DFT results

formula	symmetry	case	method	remark	me* [m_e]
Cs2I6Pd	I4/mmm	+0.5% equibiaxial strain in (001)	DFT-r2SCAN	-	0.15
Sc3InN4	R-3m	+2.4% uniaxial strain along [1-100]	DFT-PBE	doubtful	0.43